Computed values

## Bi4Te (P-3m1)
DFT-PBEsol results
bulk modulus: 48 GPa